Computed values

With PBEsol+SOC, we obtain for a Pd atom occupying an In lattice site in corundum-type In2S3 (6.25% Pd) (remark: doubtful: the moment doesn't fit the electron count, so bands are partly filled on this k-mesh) a total spin moment ms of the cell of 0.747 Bohr magnetons, a maximum local spin moment of 0.271 Bohr magnetons and a maximum magnitude of the site-projected orbital moment of 0.033 Bohr magnetons.
With r²SCAN, we obtain for a neutral native O interstitial in trigonal Mn1 O6 Sr1 Te1 in P312 (27-atom cell) a total spin moment ms of the cell of 9 Bohr magnetons and a maximum local spin moment of 2.646 Bohr magnetons.
With GGA-PBEsol, we obtain for a neutral missing La atom in a sheet of H1 I2 La1 (64-atom cell) a total spin moment ms of the cell of 3 Bohr magnetons and a maximum local spin moment of 0.457 Bohr magnetons.
Calculations on an O atom occupying a N lattice site in rhombohedral Fe3 N1 Pt1 in R-3m (1 in 7) with HISS yield a total spin moment ms of the cell of 67.16 Bohr magnetons and a maximum local spin moment of 3.322 Bohr magnetons.
With mTASK, we obtain for a Pd atom occupying a Zn lattice site in cubic O1 Zn1 in F-43m (1 in 16) a total spin moment ms of the cell of 2 Bohr magnetons and a maximum local spin moment of 1.220 Bohr magnetons.
With PBEsol+D3(BJ), we obtain for a neutral missing H atom (site 3 of 3) in monoclinic H3 I1 Li1 N1 in P21 (24-atom cell) a total spin moment ms of the cell of 1 Bohr magnetons.
With GGA-PBEsol, we obtain for a Te atom occupying a Cl lattice site in a sheet of Cl2 Mn1 O2 Sn2 (1 in 10) (remark: not the ground state) a total spin moment ms of the cell of 24 Bohr magnetons and a maximum local spin moment of 4.122 Bohr magnetons.
With SCAN+rVV10, we obtain for Cd substituting for Bi (site 2 of 2) in LaScBi2O6 in R3 (1 in 6) a total spin moment ms of the cell of 1 Bohr magnetons and a maximum local spin moment of 0.172 Bohr magnetons.